Calculations on Co10NiPtAl4 (Imm2, No. 44) (under uniaxial strain of -1.5% in the [100] direction) with SOGGA yield a density of states N(E) averaged over approximately E_F ± 0.4 eV of 1.197 states/eV per atom, a spin polarization near the Fermi level of -63.06 % and a max. atomic spin moment m_s of 1.356 μ_B.
With TM, we obtain for HfRhP (Pnma, No. 62) a density of states N(E) averaged over approximately E_F ± 0.4 eV of 0.224 states/eV per atom.
With SCAN, we obtain for CoPt3Al12 (P4/mmm) a density of states N(E) averaged over approximately E_F ± 0.4 eV of 0.387 states/eV per atom.
With HSE12s, we obtain for NbFe6Ge4Si2 (P6/mmm) (remark: doubtful: this method may have relaxed the cell to another structure than the given one) a density of states N(E) averaged over approximately E_F ± 0.4 eV of 0.284 states/eV per atom and a max. atomic spin moment m_s of 3.227 μ_B.